Simulation summary

- HfO2 (Pca21), Ti on Hf's site next to Zr on Hf's site, charge -2, spin 1, about C1 symmetry, nucleus: O with 1 Zr at 2.03 Å, 1 Hf at 2.04 Å and 1 Ti at 2.15 Å, 2.15 Å from the atom with the most spin: HSE06 hybrid DFT (remark: the electron may be partly the host's own; the sign means little, as η is near 1) nuclear quadrupole coupling constant of ¹⁷O 1.11 MHz, quadrupolar asymmetry parameter ηQ 0.90
- α-Al2O3 (R-3c), Mg on Al's site next to Zn on Al's site, charge -1, spin 1/2, about C1 symmetry, nucleus: O with 2 Al at 1.86 to 1.97 Å, 1 Mg at 1.98 Å and 1 Zn at 2.08 Å, with the most spin: r²SCAN on HSE06 geometries (remark: HSE06, which gave the structure, may spread the hole too far) nuclear quadrupole coupling constant of ¹⁷O -8.31 MHz, ∫(ρ↑ − ρ↓) dV over the atom's Voronoi cell 0.420 electrons
- ordered Hf0.5Zr0.5O2 (#7), Ta atom occupying a Hf lattice site neighboring a Sc atom occupying a Hf lattice site, polar orthorhombic phase, Hf and Zr in alternate (001) planes, charge -1, spin 1/2, about C1 symmetry, nucleus: O with 1 Ta at 2.05 Å, 2 Zr at 2.10 to 2.20 Å and 1 Sc at 2.39 Å, 2.05 Å from the atom with the most spin: r²SCAN on HSE06 geometries nuclear quadrupole coupling constant of ¹⁷O -1.36 MHz, ∫(ρ↑ − ρ↓) dV over the atom's Voronoi cell 0.022 electrons
- monoclinic ZrO2 (P21/c), Ca on Zr's site next to a vacancy of O, charge -1, spin 1/2, on the O site with 3 Zr at a mean 2.09 Å, about C1 symmetry, nucleus: O with 4 Zr at 2.10 to 2.27 Å, 4.97 Å from the atom with the most spin: r²SCAN on HSE06 geometries nuclear quadrupole coupling constant of ¹⁷O -0.74 MHz, ∫(ρ↑ − ρ↓) dV over the atom's Voronoi cell 0.010 electrons